ordered Ba1.5Sr0.5AuO2Br (space group No. 8) | GGA-PBEsol | direction-averaged hole mass m_h (harmonic mean) 4.861 m_0 | polycrystalline shear modulus in the Voigt-Reuss-Hill approximation 14.66 GPa | Young's modulus (Voigt–Reuss–Hill average) 39.81 GPa | Voigt-Reuss-Hill Poisson ratio ν_VRH 0.357 | v_L (polycrystal) 3.285 km/s
ordered Sn0.125Si0.875 (space group No. 115), keeping the GeSi7 lattice | HSE12 | calculated direct band gap 0.935 eV
CuAu-ordered CuAlSe2 (space group No. 115), uniaxially strained by -0.8% along [110] | DFT-LDA | strain energy 0.158 meV atom⁻¹ | uniaxial normal stress (compression negative) -0.324 GPa
ordered Si0.5Ge2.5P4 (space group No. 9) | HSE (remark: doubtful: it includes the strain energy of another functional's geometry) | energy of mixing ΔE_mix (reference states: Si3P4 and Ge3P4, both in space group P31c) 0.979 meV atom⁻¹
NbWSiP (space group No. 44) | r²SCAN (remark: doubtful) | electron-phonon interaction constant lambda 0.085 | electron mean free path (EMFP) at 300 K 29.25 nm
NbRu3 (space group Pm-3m), on the lattice of NbNi3 | GGA-PBEsol | calculated energy gap 0.0 eV; vs measured: unstrained NbRu3 (phase not stated): band gap 0 eV (a metal, no gap)
BeZnSe2 (space group No. 160), uniaxially strained by +1% along [0001] | HSE06+BSE | BSE refractive index at 589 nm 2.735
VGaF6 (space group No. 148), biaxial ε_∥ = +0.75%, (0001) plane | GGA-PBEsol | min. optical phonon freq. at Γ (imag. as negative) 114.5 cm^-1
HfGeSi2O8 (space group No. 71) | PET-OMat-S (machine-learned potential) | polycrystalline shear modulus in the Voigt-Reuss-Hill approximation 127.1 GPa | Young's modulus (Voigt–Reuss–Hill average) 322.9 GPa | Voigt-Reuss-Hill Poisson ratio ν_VRH 0.270 | v_L (polycrystal) 8.042 km/s | isotropic aggregate V_S 4.515 km/s | elastic-constant Debye temperature T_D 702.4 K
Cu2ZrP2 (space group P-3m1) | OFR2 | electronic density of states near the Fermi level (within about 0.2 eV) 0.134 states/eV per atom
c-Zr3N4 (space group I-43d), -2% biaxial strain in the (001) plane | r²SCAN | strain energy 12.73 meV atom⁻¹ | average in-plane stress (σ_xx + σ_yy)/2 (tensile > 0) -9.726 GPa
Hf2PdAu3 (space group No. 99) | r²SCAN+D3(BJ)+SOC | V/N 18 Å^3/atom